| compound | symmetry | method | formation energy [eV/atom] |
|---|---|---|---|
| Ni15O16 | R-3m | r²SCAN | -1.13 |
| CaCu4Ag | #65 | r²SCAN | -0.11 |
| SrCaSi | #62 | r²SCAN | -0.55 |
| Ge2TeSe | #166 | HSE06+D3 | -0.13 |